First-principles data

| Crystal | Symmetry | Theory | Result |
|---|---|---|---|
| NaPbIn2Br6 | #146 | r2SCAN+rVV10 | number of 4p electrons per bromine atom in filled states 5.4; centre of gravity of the occupied Br 4p states with respect to the top of the valence band -3.54 eV |
| Zr5BSb3 | P63/mcm | DFT (r2SCAN) | number of 4d electrons per zirconium atom in filled states 3.2; normalized first moment of the occupied Zr 4d projected density of states about EF -2.44 eV; number of 2p electrons per boron atom in filled states 2.4; normalized first moment of the occupied B 2p projected density of states about EF -2.51 eV; number of 5s electrons per antimony atom in filled states 1.5; normalized first moment of the occupied Sb 5s projected density of states about EF -10.57 eV |
| RbTl2CuCl5 | #97 | r2SCAN+U+rVV10 | number of 4p electrons per rubidium atom in filled states 6.0; centre of gravity of the occupied Rb 4p states with respect to the top of the valence band -9.33 eV; number of 6s electrons per thallium atom in filled states 1.9; centre of gravity of the occupied Tl 6s states with respect to the top of the valence band -3.12 eV; number of 6p electrons per thallium atom in filled states 0.8; number of 3d electrons per copper atom in filled states 9.4 |
| Ba2NiPt6Si | #166 | DFT (r2SCAN) | number of 5p electrons per barium atom in filled states 6.0; normalized first moment of the occupied Ba 5p projected density of states about EF -13.14 eV; number of 3d electrons per nickel atom in filled states 8.9; normalized first moment of the occupied Ni 3d projected density of states about EF -1.60 eV; number of 5d electrons per platinum atom in filled states 9.1; normalized first moment of the occupied Pt 5d projected density of states about EF -2.99 eV |
| Sc6Ir7Ga16 | Fm-3m | DFT (r2SCAN) | number of 4p electrons per gallium atom in filled states 2.2; normalized first moment of the occupied Ga 4p projected density of states about EF -4.07 eV |
| Pb(H2SO4)(HSO4)2 | #2 | r2SCAN+rVV10 | number of 6s electrons per lead atom in filled states 1.9; centre of gravity of the occupied Pb 6s states with respect to the top of the valence band -4.22 eV; number of 6p electrons per lead atom in filled states 0.8; centre of gravity of the occupied Pb 6p states with respect to the top of the valence band -4.74 eV; number of 1s electrons per hydrogen atom in filled states 0.4; centre of gravity of the occupied H 1s states with respect to the top of the valence band -8.51 eV |
| C2H4CdCl2N4 | #14 | r2SCAN+rVV10 | number of 1s electrons per hydrogen atom in filled states 0.5; centre of gravity of the occupied H 1s states with respect to the top of the valence band -7.48 eV; number of 3p electrons per chlorine atom in filled states 5.7; centre of gravity of the occupied Cl 3p states with respect to the top of the valence band -1.33 eV |
| Sc2HfIr3 | #123 | DFT (r2SCAN) | number of 3d electrons per scandium atom in filled states 1.8; normalized first moment of the occupied Sc 3d projected density of states about EF -3.09 eV; number of 5d electrons per hafnium atom in filled states 3.0; normalized first moment of the occupied Hf 5d projected density of states about EF -3.91 eV; number of 5d electrons per iridium atom in filled states 8.0; normalized first moment of the occupied Ir 5d projected density of states about EF -3.36 eV |